Calculated properties

DFT-PBEsol predicts that Ag diffusion along the Σ9 (221)[1-10] symmetric tilt grain boundary in fcc Au (remark: the same calculation in r2SCAN missed its lab check) has an energy of substitutional Ag relative to the lowest-energy Ag configuration there of 0.00 eV, a relative stability of the Ag_Au–V_Au pair (energy above the most stable Ag state there) of 0.58 eV and a ΔE of the Ag interstitial or interstitialcy vs. the most stable Ag configuration there of 0.93 eV.